DFT results

When the Ti5Si3(0001) slab with one Ge atom substituted at the Ti site 1.1 Å below its Si/Ti-terminated surface is calculated with rev-vdW-DF2, the height of Ge relative to the top atomic plane of the clean surface is -0.79 angstrom, the off-site displacement of Ge is 0.34 angstrom, the shortest Ge–Si distance is 2.50 angstrom, the shortest Ge–Ti distance is 2.91 angstrom, the q_Bader(Ge) is -0.33 e and the maximum atomic displacement d_max in the host is 0.14 angstrom.
We ran rev-vdW-DF2 on germanium replacing one titanium atom 1.3 Å below the silicon-terminated (021) face of C49-TiSi2 (axes a < c < b, Ge relaxes off the site) (remark: the real surface would probably be partly covered by its own adatoms; a host atom moved far off its site) and found that its height of Ge relative to the top atomic plane of the clean surface is -0.16 angstrom, its off-site displacement of Ge is 1.78 angstrom, its shortest Ge–Si distance is 2.52 angstrom, its shortest Ge–Ti distance is 2.83 angstrom, its q_Bader(Ge) is -0.07 e and its maximum atomic displacement d_max in the host is 1.47 angstrom.